{"formula": "monoclinic gallium(III) oxide", "case": "(Hf_Ga + Mg_Ga) complex, most favourable atomic arrangement for each defect charge", "xc": "HSE06", "remark": "the supercell may bias an open shell's anisotropy; not checked against measurements", "Fermi level above EV at which the stable charge state changes between +1 and 0, for a hydrostatic volume change of -1.5% [eV]": 0.472, "Fermi level above EV at which the stable charge state changes between +1 and 0, for a hydrostatic volume change of +1.5% [eV]": 0.512, "thermodynamic transition level ε(+1/0) relative to the valence band maximum under -2% biaxial strain in the (001) plane [eV]": 0.463, "thermodynamic transition level ε(+1/0) relative to the valence band maximum under +2% biaxial strain in the (001) plane [eV]": 0.416, "CTL (+1/0) referenced to the valence band edge at -1% strain, uniaxial loading along [100] [eV]": 0.493, "CTL (+1/0) referenced to the valence band edge at +1% strain, uniaxial loading along [100] [eV]": 0.488}
{"formula": "aluminum nitride", "case": "(Hf_Al + Zn_Al) complex, most favourable atomic arrangement for each defect charge", "xc": "HSE06", "remark": "its two charges lie on unlike sites or axes; not checked against measurements", "Fermi level above EV at which the stable charge state changes between 0 and -1, for a hydrostatic volume change of -1.5% [eV]": 5.399, "Fermi level above EV at which the stable charge state changes between 0 and -1, for a hydrostatic volume change of +1.5% [eV]": 5.330, "thermodynamic transition level ε(0/-1) relative to the valence band maximum under -2% biaxial strain in the (001) plane [eV]": 5.567, "thermodynamic transition level ε(0/-1) relative to the valence band maximum under +2% biaxial strain in the (001) plane [eV]": 5.131, "thermodynamic transition level (0/-1) relative to the valence band maximum, uniaxial stress along [100] giving -1% strain, energetically preferred orientation [eV]": 5.409, "thermodynamic transition level (0/-1) relative to the valence band maximum, uniaxial stress along [100] giving +1% strain, energetically preferred orientation [eV]": 5.323}